First-principles data

Formula	Space group	Functional	n(0)	Optical dielectric constant	Optical constant n at 589 nm	Zero-frequency electronic birefringence Δn(0)	Δn at 589 nm	Abbe coefficient
K2Sc2NpO6	C2/m	r2SCAN shifted to the HSE06 gap	1.81	3.27	1.84	0.143	0.157	38